{"compound": "trigonal Ga3PAsSb", "space_group": "No. 156", "system": "P(Ga)× (next to 3 As and 1 P), 36-atom simulation cell, with respect to the elemental phases", "method": "N12", "remark": "doubtful: it includes the strain energy of another functional's geometry", "E_f [eV]": 2.42}
{"compound": "rhombohedral GaAlAsSb", "space_group": "No. 160", "system": "Sb(Al)× (next to 3 As and 1 Sb), 32-atom simulation cell, with respect to the elemental phases", "method": "HSE06 hybrid DFT", "remark": "doubtful: it includes the strain energy of another functional's geometry", "E_f [eV]": 2.53}
{"compound": "monoclinic V2O5", "space_group": "No. 9", "system": "He(i)×, V-rich case, periodic cell with 28 atoms", "method": "DFT (PBEsol)", "E_f [eV]": 0.03}
{"compound": "Nb2FeB2", "space_group": "P4/mbm", "system": "neutral B vacancy, 30-atom cell, from the pure elements", "method": "MACE-MPA-0 (machine-learned potential)", "E_f [eV]": 2.35}
{"compound": "Sn2Ge3SiN8", "space_group": "R3m", "system": "neutral Sn vacancy (4-fold site), 28-atom cell, from the pure elements", "method": "SCAN+rVV10", "remark": "doubtful: it includes the strain energy of another functional's geometry", "E_f [eV]": 7.47}
{"compound": "monoclinic Ge7SSe5Te", "space_group": "No. 8", "system": "Ge(Se)× (site 3 of 5), 42-atom simulation cell, with respect to the elemental phases", "method": "HSE06 hybrid DFT", "remark": "doubtful: it includes the strain energy of another functional's geometry", "E_f [eV]": 1.54}
{"compound": "tetragonal La2Zn4SnGe3", "space_group": "No. 115", "system": "Vac(Zn)× (site 3 of 3), 30-atom simulation cell, with respect to the elemental phases", "method": "r2SCAN meta-GGA", "E_f [eV]": -0.49}
{"compound": "tetragonal Zr3In", "space_group": "No. 139", "system": "In(Zr)× (site 1 of 2), Zr-rich case, periodic cell with 36 atoms", "method": "DFT (PBEsol)", "E_f [eV]": 0.91}